{"compound": "otherwise H-passivated Si(001)-2×1 surface with rebonded SB steps", "system": "reaction Si2H6(g) → SiH3* + SiH3* (dissociative adsorption) at two neighbouring rebonded atoms at a step's foot (bare Si and bare Si), 4.73 nm² supercell", "method": "RPBE//r2SCAN+rVV10", "remark": "not checked against measurements", "adsorption energy before reaction (negative if bound) [eV]": 0.21, "reaction energy with the separated reactants as the zero of energy, to the product [eV]": -2.12}